Computed values

clean AlN(000-1)-(2×2) surface with Al adatoms, reaction B(C2H5)3(g) → B(C2H5)2* + C2H5* (dissociative adsorption; B(C2H5)2 goes to the N rest atom and C2H5 to the Al adatom) at an adatom and the nearest rest atom (bare Al and bare N), surface supercell of 1.00 nm²
functional: r²SCAN+rVV10
formed B-N bond length in the final state (FS): 1.46 Å
formed C-Al bond length in the final state (FS): 1.96 Å